{"formula": "hexagonal TaB2", "case": "neutral O in an interstitial position, B-rich environment, 24 atoms per supercell", "xc": "SevenNet-0 (machine-learned potential)", "E_f [eV]": 1.75}
{"formula": "SiGe", "sg": "No. 1", "case": "neutral Ge self-interstitial, Ge-rich environment, 36 atoms per supercell", "xc": "DFT (PBEsol)", "remark": "doubtful", "E_f [eV]": 2.60}
{"formula": "4H-Ge", "case": "neutral vacancy (site 2 of 2), 32-site supercell, all Δμ = 0 relative to the elemental phases", "xc": "DFT (PBEsol)", "remark": "doubtful: it includes the strain energy of another functional's geometry", "E_f [eV]": 2.37}
{"formula": "TiVCo2Si2", "sg": "No. 31", "case": "neutral Si-on-Co antisite defect (site 2 of 2), 24-site supercell, all Δμ = 0 relative to the elemental phases", "xc": "DFT (r2SCAN)", "E_f [eV]": 0.62}
{"formula": "RuFeS4", "sg": "P2/m", "case": "neutral Fe-on-Ru antisite, under +1.5% of biaxial strain in the (010) plane (on the ordered crystal's own axes), 24-atom cell, from the pure elements", "xc": "RPBE", "remark": "doubtful: it includes the strain energy of another functional's geometry", "E_f [eV]": -0.09}
{"formula": "Al8C3Si3", "sg": "No. 2", "case": "neutral Si monovacancy (7-fold site), 28-site supercell, all Δμ = 0 relative to the elemental phases", "xc": "DFT (PBEsol)", "remark": "doubtful", "E_f [eV]": 0.20}
{"formula": "alpha-ThSi2-type LaSi2", "case": "neutral La monovacancy, La-rich environment, 30 atoms per supercell", "xc": "r2SCAN+SOC", "remark": "doubtful: it includes the strain energy of another functional's geometry", "E_f [eV]": 3.78}
{"formula": "CoAg", "sg": "No. 166", "case": "neutral Co monovacancy, Co-rich environment, 32 atoms per supercell", "xc": "SevenNet-0 (machine-learned potential)", "E_f [eV]": 0.24}
{"formula": "Cu4BN2Cl", "sg": "No. 123", "case": "neutral N monovacancy, 32-site supercell, all Δμ = 0 relative to the elemental phases", "xc": "DFT (PBEsol)", "remark": "doubtful", "E_f [eV]": 2.17}
{"formula": "BaSb2O6", "sg": "No. 162", "case": "neutral H in an interstitial position, 27-site supercell, all Δμ = 0 relative to the elemental phases", "xc": "MACE-MPA-0+D3(BJ) (machine-learned potential)", "E_f [eV]": -0.14}
{"formula": "ScNbH2", "sg": "No. 47", "case": "neutral Nb monovacancy, 32-site supercell, all Δμ = 0 relative to the elemental phases", "xc": "DFT (PBE)", "E_f [eV]": 2.13}
{"formula": "W4SeTe7", "sg": "No. 156", "case": "neutral W monovacancy (site 4 of 4), 36-site supercell, all Δμ = 0 relative to the elemental phases", "xc": "rVV10", "E_f [eV]": 2.51}
{"formula": "Nb2AsP", "sg": "No. 8", "case": "neutral As-on-P antisite defect (site 1 of 3), 36-site supercell, all Δμ = 0 relative to the elemental phases", "xc": "DFT (PBE)", "E_f [eV]": 0.71}
{"formula": "W2SeTe3", "sg": "Pm", "case": "neutral H interstitial, 24-atom cell, from the pure elements", "xc": "DFT (r2SCAN)", "remark": "doubtful: it includes the strain energy of another functional's geometry", "E_f [eV]": 0.79}
{"formula": "HfZr4Se10", "sg": "R-3m", "case": "neutral Se vacancy (site 2 of 5), 45-atom cell, from the pure elements", "xc": "PET-MAD-S 1.6 (machine-learned potential)", "E_f [eV]": 0.31}
{"formula": "Mg2AlInP2O10", "sg": "No. 4", "case": "neutral Li in an interstitial position, 32-site supercell, all Δμ = 0 relative to the elemental phases", "xc": "DFT (PBEsol)", "E_f [eV]": -0.28}